{"compound": "hexagonal Ti4AuC2As", "space_group": "P-6m2", "system": "Ag_Au, substituted fraction x = 1/4", "method": "r²SCAN", "density of states within about 0.4 eV of the Fermi energy [states/eV per atom]": 0.612}